DFT results

Q: What does HSE06 hybrid DFT give for Cd3Hg3S3Te2Se (P31m) (remark: doubtful: it includes the strain energy of another functional's geometry)?
A: The energy of mixing from CdHgSSe and CdHgSTe in the P3m1 structure is -0.720 meV/atom.